Crystal, Case, Theory, Remark, log10(k_f/s⁻¹) at 200 °C, log10(k_f/s⁻¹) at 300 °C, log10(k_f/s⁻¹) at 400 °C, "log10 of the site-normalized backward rate constant in s⁻¹ at unit coverages, 300 °C"
the reaction CCHCHCCHO* → CCHCHCCO* + H* on Rh(211), -, harmonic transition-state theory on r²SCAN+rVV10//rev-vdW-DF2, the same calculation in rev-vdW-DF2 missed its lab check on barriers; the slab's lower magnetic state isn't used, 6.3, 7.5, 8.4, 5.1
dissociation of adsorbed MoO(acac) into adsorbed MoO and adsorbed acetylacetonate on the (321) surface of Mo, acac: acetylacetonate, harmonic transition-state theory on optB88-vdW//rev-vdW-DF2, "the same calculation in rev-vdW-DF2 missed its lab check on barriers; the barrier may be far too high, as the path may not begin at the reactant's lowest pose; no saddle, as the path falls straight to the products", -0.9, 1.5, 3.1, 3.2